formula, symmetry, system, theory, remark, result
HfSn2S6, -, "2D slab, biaxially strained in plane by +4.8%", r²SCAN, -, E(ε) − E(0) 47.67 meV per atom; mean in-plane 2D stress (positive = tensile) 3.739 N/m
Y2C3N6, C2/m, "under biaxial strain of +2.4% in the (001) plane, other dimensions fixed", r²SCAN, -, E(ε) − E(0) 8.070 meV per atom; mean in-plane stress σ∥ (positive = tensile) 4.416 GPa
C4H6Cl10Ge4, P-1, +0.5% uniaxial strain along [010], MACE-MPA-0+D3(BJ) (machine-learned potential), -, E(ε) − E(0) 0.001 meV per atom; uniaxial stress σ (positive in tension) 0.021 GPa
V10Ru, C2/m, (001) in-plane biaxial strain of -1%, PET-OMat-S (machine-learned potential), -, E(ε) − E(0) 1.051 meV per atom; mean in-plane stress σ∥ (positive = tensile) -1.293 GPa
Ba5SrTi4O14, Amm2, "ε_[001] = +1%, uniaxial", rigid-ion Morse (force field), -, E(ε) − E(0) 0.570 meV per atom; uniaxial stress σ (positive in tension) 1.282 GPa
Pb5CdSe3Te3, P3m1, (11-20) in-plane biaxial strain of -4.5%, GFN1-xTB (tight binding), -, E(ε) − E(0) 47.02 meV per atom; mean in-plane stress σ∥ (positive = tensile) -6.471 GPa
ordered HgSe0.8Te0.2, R3m, (0001) in-plane biaxial strain of -3%, SOGGA11, -, E(ε) − E(0) 13.98 meV per atom; mean in-plane stress σ∥ (positive = tensile) -2.169 GPa
C40 VSi2, -, "ε_[0001] = -2%, uniaxial", PET-OMat-S (machine-learned potential), -, E(ε) − E(0) 6.092 meV per atom; uniaxial stress σ (positive in tension) -7.756 GPa
In2Ga2P3As, Pm, (001) in-plane biaxial strain of +0.75%, GFN1-xTB (tight binding), -, E(ε) − E(0) 1.047 meV per atom; mean in-plane stress σ∥ (positive = tensile) 0.911 GPa
GaAl5P6, P31m, "ε_[11-20] = +0.5%, uniaxial", GFN1-xTB (tight binding), -, E(ε) − E(0) 0.177 meV per atom; uniaxial stress σ (positive in tension) 0.506 GPa
TiHf2VO8, C222, (100) in-plane biaxial strain of -2%, r²SCAN, doubtful, E(ε) − E(0) 4.353 meV per atom
RbYO2, R-3m, +2.25% shear strain between [11-20] and [1-100], SevenNet-0 (machine-learned potential), -, E(ε) − E(0) 1.520 meV per atom; shear stress component 1.230 GPa
SrCu2O2, I41/amd, (100) in-plane biaxial strain of +1%, rigid-ion Morse (force field), -, E(ε) − E(0) 1.523 meV per atom; mean in-plane stress σ∥ (positive = tensile) 1.725 GPa
Y2Co6Al3B, P-6m2, "ε_[0001] = -2%, uniaxial", MACE-MPA-0 (machine-learned potential), -, E(ε) − E(0) 2.743 meV per atom; uniaxial stress σ (positive in tension) -3.120 GPa
InAlS3, R3c, -1% biaxial strain in the (0001) plane, MACE-MPA-0 (machine-learned potential), -, E(ε) − E(0) 2.147 meV per atom; mean in-plane stress σ∥ (positive = tensile) -1.755 GPa
willemite-type Zn2GeO4, -, "ε_[0001] = -1%, uniaxial", rigid-ion Morse (force field), -, E(ε) − E(0) 0.636 meV per atom; uniaxial stress σ (positive in tension) -1.536 GPa
UCoAl, P-62m, +0.75% biaxial strain in the (0001) plane, PET-OMat-S (machine-learned potential), -, E(ε) − E(0) 0.754 meV per atom; mean in-plane stress σ∥ (positive = tensile) 0.965 GPa
C7H3ClN2O2, P-1, "+1.6% uniaxial strain along [010], other dimensions held", r2SCAN+D3(BJ), -, E(ε) − E(0) 0.131 meV per atom; uniaxial stress σ (positive in tension) 0.186 GPa
Si-III, -, "ε_[110] = -1.5%, uniaxial", LC-ωPBE, -, E(ε) − E(0) 2.576 meV per atom; uniaxial stress σ (positive in tension) -3.206 GPa
ReSTe, F-43m, +3% uniaxial strain along [110], GGA-PBEsol, -, E(ε) − E(0) 6.153 meV per atom; uniaxial stress σ (positive in tension) 3.011 GPa
hexagonal-diamond Ge, P63/mmc, "+4.5% biaxial strain in the (11-20) plane, other dimensions held", rSCAN, -, E(ε) − E(0) 47.81 meV per atom; mean in-plane stress σ∥ (positive = tensile) 6.626 GPa
B-Ta2O5, C2/c, "+2% biaxial strain in the (100) plane, other dimensions held", GGA-PBEsol, -, E(ε) − E(0) 8.719 meV per atom; mean in-plane stress σ∥ (positive = tensile) 6.051 GPa
Co, P4132, "under biaxial strain of -4.5% in the (110) plane, other dimensions fixed", EAM (force field), -, E(ε) − E(0) 73.08 meV per atom; mean in-plane stress σ∥ (positive = tensile) -26.06 GPa
ordered Sn0.5Si2.5N4, Pm, "+4.5% shear, axes [010] and [001]", PET-OMat-S (machine-learned potential), -, E(ε) − E(0) 6.500 meV per atom; shear stress component 3.938 GPa
RuAl2, I4/mmm, +0.75% biaxial strain in the (100) plane, PET-OMat-S (machine-learned potential), -, E(ε) − E(0) 1.389 meV per atom; mean in-plane stress σ∥ (positive = tensile) 2.081 GPa
Lu3O, P63/mcm, +1.6% biaxial strain in the (10-10) plane, r²SCAN, doubtful, E(ε) − E(0) 4.898 meV per atom
Hg5SSeTe3, R3m, "under biaxial strain of +1.6% in the (0001) plane, other dimensions fixed", r²SCAN, -, E(ε) − E(0) 4.875 meV per atom; mean in-plane stress σ∥ (positive = tensile) 1.479 GPa
MgHg7S4Se4, P3m1, (11-20) in-plane biaxial strain of +1.2%, GGA-PBEsol, -, E(ε) − E(0) 1.526 meV per atom; mean in-plane stress σ∥ (positive = tensile) 0.825 GPa
MnFe5Ga4, P4/mmm, +3.38% shear strain between [100] and [001], SevenNet-l3i5 (machine-learned potential), -, E(ε) − E(0) 3.928 meV per atom; shear stress component 3.011 GPa
TiMoCo6, P-6m2, (0001) in-plane biaxial strain of -1%, EAM (force field), -, E(ε) − E(0) 2.396 meV per atom; mean in-plane stress σ∥ (positive = tensile) -3.194 GPa
NiAgCu5, R3m, (0001) in-plane biaxial strain of +1%, SevenNet-l3i5 (machine-learned potential), -, E(ε) − E(0) 1.766 meV per atom; mean in-plane stress σ∥ (positive = tensile) 2.197 GPa
Hg3Zn5S5Se3, P3m1, (0001) in-plane biaxial strain of -1%, MACE-MPA-0 (machine-learned potential), -, E(ε) − E(0) 1.407 meV per atom; mean in-plane stress σ∥ (positive = tensile) -0.956 GPa